DFT results

NbSSe3W in P3m1 by DFT (PBE) => density of states within about 0.4 eV of the Fermi level 0.383 states/eV per atom
HfTiCo2Sb2 in R3m by MACE-MPA-0 (machine-learned potential) => formation energy -0.64 eV per atom
anti-CdCl2-type cesium oxide, (11-20) surface plane, 6.2 Å film by DFT-LDA => ionization energy 2.69 eV
AlB4N4P in R3m, Zn substituting for B (site 4 of 4), 1 in 16 by DFT (PBEsol) => density of states within about 0.4 eV of the Fermi level 0.072 states/eV per atom
bismuth telluride (Bi2Te3) in R-3m, sheet, 2 layers by PBE+D3(BJ) => cleavage energy 0.47 J/m²
GaO3Ti in R3c by DFT (PBEsol) => magnetic moment 0.20 μB per atom
mercury telluride (HgTe) in P3m1, Sb atom occupying a Te lattice site, 1 in 18 by DFT (PBEsol) => lattice constant a 4.598 Å, lattice constant c 7.578 Å, mean distance from the doped site to its 4 nearest neighbours 2.720 Å, change in volume per atom -0.373 %
YSc2InN4 in I-4m2, (100) surface, 6.9 Å film by PET-MAD-S 1.6+D3(BJ) (machine-learned potential) => surface energy 1.44 J/m²
CoFe2Ni in P4/mmm, neutral Fe vacancy, 32-atom cell, from the pure elements by PET-OMat-S (machine-learned potential) => formation energy 1.34 eV
Br2Cl3Cs3IRb3 in Cmm2, neutral Cl vacancy (next to 2 Br, 4 Cl, 4 Cs and 4 Rb), 36-atom cell by DFT (PBEsol) => net spin moment of the cell 1 μB, largest spin moment on one atom 0.019 μB
yttrium orthoaluminate (YAlO3) in Imma, Zr atom occupying an Y lattice site, 1 in 8 by PET-OMat-S (machine-learned potential) => substitution energy 1.90 eV
C2NbSi in R3m, (11-20) surface plane, 9.6 Å film by AM05 => calculated band gap 0.00 eV
CGeSi2 in P3m1 by PET-OMAD-S (machine-learned potential) => volume 15.0 Å³ per atom
AsPtSr in P63/mmc, (11-20) surface plane, 4.3 Å film by DFT-LDA => work function 3.74 eV
In4PNAs2 in Pm by PET-OMAD-S (machine-learned potential) => volume 24.0 Å³ per atom
BiIn2 in P63/mmc, neutral Bi antisite on the In site (14-fold site), 36-atom cell by RPBE => density of states within about 0.4 eV of the Fermi level 0.455 states/eV per atom
InGaAl2O6 in R3, Zn substituting for Al (site 2 of 2), 1 in 8 by DFT (PBEsol) => lattice constant a 5.040 Å, lattice constant c 13.46 Å, mean distance from the doped site to its 6 nearest neighbours 2.071 Å, change in volume per atom 1.684 %
Al2InSb3 in P3m1, (11-20) surface plane, 4.4 Å film by DFT-LDA => electron affinity 3.94 eV
lanthanum yttrium oxide (LaYO3) in P3m1, (11-20) surface plane, 7.6 Å film by r2SCAN meta-GGA => ionization energy 4.34 eV
rh-indium oxide, (10-11) surface plane, 9.2 Å film by PET-OMAD-S (machine-learned potential) => surface energy 1.56 J/m²
ordered W0.25Mo0.75S0.75Te1.25 in P1, F atom occupying a S lattice site (site 3 of 3), 1 in 6 by r2SCAN+rVV10 => substitution energy -0.22 eV
Al2GaO6Sc in Cm, neutral Al vacancy (site 1 of 2), 30-atom cell, from the pure elements by DFT (PBEsol) => formation energy 12.65 eV
Sc2SeTe2, sheet by HSE03 (remark: doubtful) => electron affinity 4.46 eV
B4NP3 in P-43m by DFT (PBE) => volume 10.2 Å³ per atom